First-principles data

At the r2SCAN+U level, LiV4OF11 (P1) shows a volume per atom of 12 A^3/atom.